Simulation summary

Within GGA-PBE, rock-salt zirconium(III) nitride is found to have a density of states within about 0.2 eV of the Fermi energy of 0.342 states/eV per atom, an avg. Fermi velocity v$_{F}$ of 9.956 10⁵ m/s, a shear modulus (VRH average) of 151.5 GPa, a Hill Young's modulus E$_{H}$ of 378.3 GPa, a C$_{11}$ of 533.5 GPa and a C$_{12}$ of 108.9 GPa. Experiment gives it a shear modulus of 157 GPa (cubic rocksalt), a Young's modulus of 510 GPa (fcc), a C11 of 471 GPa (rock salt) and a C12 of 88 GPa (rock salt). Within GGA-PBE, Ge3C (P-4m2) (+2% uniaxial strain along [100], other dimensions held) is found to have a density of states within about 0.2 eV of the Fermi energy of 0.123 states/eV per atom, an E$_{strain}$ of 2.893 meV atom⁻¹ and a longitudinal stress in uniaxial tension (+) or compression (−) of 2.996 GPa. Within r2SCAN+D4, AuTh (#63) (-3% (001) biaxial strain) is found to have a density of states within about 0.2 eV of the Fermi energy of 0.978 states/eV per atom and an avg. Fermi velocity v$_{F}$ of 3.506 10⁵ m/s. CsCl-type MnV (applied [001]–[110] shear of +3.6%) was studied in GGA-PBEsol (remark: doubtful), where its density of states within about 0.2 eV of the Fermi energy equals 0.360 states/eV per atom. PdHf$_{2}$ (#139) was studied in r²SCAN, where its density of states within about 0.2 eV of the Fermi energy equals 0.588 states/eV per atom and its avg. Fermi velocity v$_{F}$ equals 4.942 10⁵ m/s. Within BLYP, NiCdCa$_{2}$O$_{6}$ (#123) is found to have a density of states within about 0.2 eV of the Fermi energy of 0.651 states/eV per atom and a degree of spin polarisation around E$_{F}$ of -63.10 %. Within GGA-PBEsol, C15 LaPt$_{2}$ (#227) is found to have a density of states within about 0.2 eV of the Fermi energy of 0.373 states/eV per atom. FeWS3Se (P3m1) was studied in r²SCAN, where its density of states within about 0.2 eV of the Fermi energy equals 0.413 states/eV per atom, its degree of spin polarisation around E$_{F}$ equals -65.57 % and its maximum site-projected spin moment equals 1.792 Bohr magnetons.